{"compound": "amorphous In-Ga-Zn oxide (In:Ga:Zn = 1:1:2)", "system": "In atom (with a share of the trapped electrons; neighbours O at 2.17, 2.19, 2.23 and 2.28 Å; nearest metal Zn at 2.66 Å; 1.89 Å from the defect) at an O vacancy (charge 0; the missing O was bonded to 1 In, 1 Ga and 2 Zn; nearest metals Zn at 1.6 Å, In at 1.9 Å, Zn at 2.3 Å, Ga at 2.5 Å and Zn at 3.2 Å)", "method": "r2SCAN meta-GGA", "remark": "such values missed their lab check, which had only other elements; a learned potential made the glass; it may ionize in a larger cell; includes a lasting rearrangement of the glass", "¹¹⁵In C_Q [MHz]": -222, "electric field gradient asymmetry parameter": 0.86}
{"compound": "V_N in a TaN(001)/a-Al2O3/TaN(001) stack with 4.8 extra O atoms per nm²", "system": "in the electrode's outer plane at interface 1, at a site bonded to 5 Ta, 8.0×10¹³ per cm²", "method": "DFT (PBEsol)", "remark": "one site in one model; includes a wider rearrangement of the stack; not checked against measurements", "formation energy at the metal gate Fermi level, chemical potential from N2 molecules [eV]": 2.04}